Simulation summary

Q: What does r²SCAN+D3(BJ)-ATM give for a neutral fluorine vacancy in hexagonal CuF$_{3}$ [P6$_{3}$22] (calculated in a cell of 24 atoms) (remark: doubtful)?
A: The theoretical widest band gap in the vicinity of the Fermi level is 0.424 eV.

Q: What does r2SCAN meta-GGA give for tetragonal Mg$_{3}$Au$_{2}$In [P4/mmm]?
A: The formation enthalpy is -0.46 eV atom⁻¹.